Calculated properties

Crystal & Space group & System & Theory & Remark & Surface formation energy [J/m^2] \\
\hline
Co$_{2}$RuTa (1 0 0) surface & I4/mmm & film 9.2 angstroms in thickness & HSE06 & doubtful: it includes the strain energy of another functional's geometry & 3.29 \\